Task: estimate the r2SCAN meta-GGA result for Nb12PdGa3 [Pmmm].
Answer: ωp 2.89 eV, rms band velocity at the Fermi level 2.03 ×10⁵ m/s, product of resistivity and mean free path 13.3 ×10⁻¹⁶ Ω m², min. plasma freq. 2.37 eV, largest principal value of ωp 3.22 eV and ρλ product along the best axis 11.0 ×10⁻¹⁶ Ω m²